| Crystal | Space group | Functional | Result | experimental value |
|---|---|---|---|---|
| SrLaAgS₃ | Pnma, No. 62 | r²SCAN | density ρ 4.97 g cm⁻³; formation energy ΔEcp relative to the most competing phases 19 meV atom⁻¹; cohesive energy 4.80 eV/atom | - |
| CaZn₂F₆ | Pbcn, No. 60 | r²SCAN | density ρ 4.33 g cm⁻³; formation energy ΔEcp relative to the most competing phases 10 meV atom⁻¹; cohesive energy 4.28 eV/atom | - |
| SiSeS | P2₁/c, No. 14 | r2SCAN+rVV10 | density ρ 3.08 g cm⁻³; formation energy ΔEcp relative to the most competing phases 5 meV atom⁻¹; cohesive energy 4.15 eV/atom | SiSeS (phase not stated): density 2.67 g/cm³ (orthorhombic, shock-synthesised, X-ray density) |
| ordered Bi₂Se₂.₅S₀.₅ | C2/m, No. 12 | r2SCAN+rVV10 | density ρ 7.04 g cm⁻³; formation energy ΔEcp relative to the most competing phases 86 meV atom⁻¹; cohesive energy 3.01 eV/atom | - |
| FeCoB2 | P21/m | r²SCAN | density ρ 7.25 g cm⁻³; formation energy ΔEcp relative to the most competing phases 39 meV atom⁻¹; cohesive energy 5.66 eV/atom; density of states at the Fermi level 0.46 per eV per atom | - |
| Ho3Ge4Si | P-62c | r²SCAN | density ρ 8.13 g cm⁻³; formation energy ΔEcp relative to the most competing phases -8 meV atom⁻¹; density of states at the Fermi level 0.28 per eV per atom | - |
| Y₇CdIn₈Te₁₆ | R3̄m, No. 166 | HSEsol | density ρ 5.99 g cm⁻³; formation energy ΔEcp relative to the most competing phases 48 meV atom⁻¹ | - |
| Zn₃₅NbO₃₆ | Cm, No. 8 | r²SCAN | density ρ 5.69 g cm⁻³; formation energy ΔEcp relative to the most competing phases 41 meV atom⁻¹; cohesive energy 3.85 eV/atom; density of states at the Fermi level 0.05 per eV per atom | - |